We ran DFT (r2SCAN) on zinc blende AlN co-doped with 2.08% Li and 4.17% Hf on the cation sites (σ = 0, single SQS configuration, Al45Hf2LiN48) (remark: not checked against measurements) and found that its energy relative to the wurtzite phase is 62.3 meV per formula unit. We ran DFT (PBEsol) on cubic zinc-blende GaN with 25% of the cations substituted by Nd (σ = 0, single SQS configuration, Ga36Nd12N48) (remark: not checked against measurements) and found that its energy relative to the wurtzite phase is 69.1 meV per formula unit. We ran HSE06 on r2SCAN+rVV10 geometries on cubic (B1) AlN with 6.25% Ca on the cation sublattice and 2.08% compensating vacancies on the N sublattice (σ = 0, single SQS configuration, Al45Ca3N47) (remark: the same calculation in r2SCAN+rVV10 missed its lab check) and found that its energy relative to the wurtzite phase is 282.1 meV per formula unit. We ran r2SCAN+rVV10 on Li/Ti co-doped rocksalt AlN with 8.33% Li and 16.7% Ti on the cation sites (σ = 0, single SQS configuration, Al36Ti8Li4N48) (remark: this method missed its lab check) and found that its energy relative to the wurtzite phase is 112.1 meV per formula unit. When cubic rocksalt (B1) Zn0.67Mg0.33O doped with silicon on 2.08% of the cation sites, charge-balanced by vacancies on 2.08% of the cation sites (σ = 0, single SQS configuration, Zn30Mg16SiO48) is calculated with HSE06 on r2SCAN+rVV10 geometries (remark: the same calculation in r2SCAN+rVV10 missed its lab check), the energy relative to the wurtzite phase is 86.6 meV per formula unit. We ran DFT (r2SCAN) on zinc blende ZnS with Cd on 4.17% of the cation sites (stress-free, one quasi-random Zn46Cd2S48 cell) (remark: not checked against measurements) and found that its energy relative to the wurtzite phase is -5.0 meV per formula unit. We ran HSE06 on r2SCAN+rVV10 geometries on rock salt Zn0.67Mg0.33O with Se on 8.33% of the anion sites (σ = 0, single SQS configuration, Zn32Mg16O44Se4) (remark: the same calculation in r2SCAN+rVV10 missed its lab check) and found that its energy relative to the wurtzite phase is 224.0 meV per formula unit. We ran r2SCAN+rVV10 on rs-Al0.75Sc0.25N doped with 2.08 cation% Ca and 2.08 anion% O (σ = 0, single SQS configuration, Al35Sc12CaN47O) (remark: this method missed its lab check) and found that its energy relative to the wurtzite phase is 164.6 meV per formula unit. We ran DFT (r2SCAN) on layered hexagonal (held flat) Al0.67Sc0.33N with Si on 2.08% of the cation sites and C on 2.08% of the anion sites (stress-free, one quasi-random Al31Sc16SiCN47 cell) (remark: not checked against measurements) and found that its energy relative to the wurtzite phase is 101.4 meV per formula unit. When Ca/Ge co-doped rocksalt AlN with 16.7% Ca and 16.7% Ge on the cation sites (σ = 0, single SQS configuration, Al32Ca8Ge8N48) is calculated with DFT (r2SCAN) (remark: the same calculation in r2SCAN+rVV10 missed its lab check), the energy relative to the wurtzite phase is 467.3 meV per formula unit. When Co-substituted ZnO in the rocksalt structure (Co cation-site fraction 8.33%) (σ = 0, single SQS configuration, Zn44Co4O48) is calculated with DFT (PBEsol) (remark: the same calculation in r2SCAN+rVV10 missed its lab check; a structure has almost no gap, so the k-mesh may be too coarse), the energy relative to the wurtzite phase is 213.6 meV per formula unit. We ran HSE06 on r2SCAN+rVV10 geometries on zinc blende AlN with C on 2.08% of the anion sites and O on 2.08% of the anion sites (no applied stress or strain, modeled with an Al48CN46O cell) (remark: not checked against measurements) and found that its energy relative to the wurtzite phase is 54.5 meV per formula unit.